crystal  space group  case  theory  remark  isotropic ²⁹Si hyperfine parameter A_iso [MHz]  ²⁹Si dipolar hyperfine coupling T (A∥ = a_iso + 2T) [MHz]
β-silicon nitride  -  Ag at an interstitial site (Ag_i), charge 0, spin 1/2, about C3h symmetry, nucleus: Si with 4 N at 1.72 to 1.77 Å, 2.71 Å from the atom with the most spin, mean of 3 alike  r²SCAN on HSE06 geometries  the isotropic part lacks core polarization  5.42  -1.10
4H-silicon carbide  -  Sc-vacancy pair (Sc_Si–V_C), 4H polytype, charge -2, spin 1/2, on the hexagonal site of C and the quasi-cubic site of Si, about Cs symmetry, nucleus: Si with 4 C at 1.87 to 1.89 Å, 5.83 Å from the atom with the most spin, mean of 2 alike  hybrid DFT (HSE06)  rough, as it's sensitive to the k-mesh; the isotropic part lacks core polarization  -9.55  -0.37
HfSiO4  I41/amd  F on O's site next to La on Hf's site, charge -1, spin 1/2, about Cs symmetry, nucleus: Si with 3 O at 1.64 to 1.65 Å and 1 F at 1.85 Å, with the most spin  r²SCAN on HSE06 geometries  this charge is never the stable one; the isotropic part lacks core polarization  -624  -38.7
Si2N2O (disilicon dinitride oxide)  #36  Al-B pair (Al_Si–B_Si), charge 0, spin 1, about C1 symmetry, nucleus: Si with 1 O at 1.60 Å and 3 N at 1.70 to 1.81 Å, 4.29 Å from the atom with the most spin  hybrid DFT (HSE06)  the isotropic part lacks core polarization  13.7  0.25
Si (silicon)  -  Au-Bi pair (Au_Si–Bi_Si), charge -1, spin 1/2, about C1 symmetry, nucleus: Si with 4 Si at 2.36 to 2.37 Å, 5.93 Å from the atom with the most spin  PBEsol on HSE06 geometries  the isotropic part lacks core polarization  -12.5  -3.28
quartz (silica)  #154  S-S pair (S_O–S_O), charge +1, spin 1/2, about C2 symmetry, nucleus: Si with 3 O at 1.59 to 1.60 Å and 1 S at 2.15 Å, 2.15 Å from the atom with the most spin, mean of 2 alike  r²SCAN on HSE06 geometries  the isotropic part lacks core polarization  3.59  -1.03
zinc-blende SiGe  F-43m  Ni on Si's site, an ordered alloy, charge -2, spin 1, about C3v symmetry, nucleus: Si with 4 Ge at 2.38 to 2.41 Å, 4.02 Å from the atom with the most spin, mean of 3 alike  r²SCAN on HSE06 geometries  rough, as it's sensitive to the k-mesh; the isotropic part lacks core polarization  4.93  0.16